1. C16H16CuO4 [P-1]: r2SCAN+rVV10 mean electron mass 37.00 electron masses
2. GaFe2YSr2O7 [Cc]: r2SCAN+U mean electron mass 0.55 electron masses
3. YSCl [Pmmn]: r2SCAN+rVV10 mean electron mass 0.97 electron masses
4. Ni3LiNa2O6 [P-1]: r2SCAN+U mean electron mass 2.20 electron masses
5. CeSCl [Pbca]: r2SCAN+rVV10 mean electron mass 47.00 electron masses
6. Na3NbO4 (trisodium niobate) [P2/c]: DFT-r2SCAN mean electron mass 4.70 electron masses
7. Ti6Ca2O11N2 [Cm]: DFT-r2SCAN mean electron mass 1.80 electron masses
8. B4TeO8 [C2/c]: DFT-r2SCAN mean electron mass 3.80 electron masses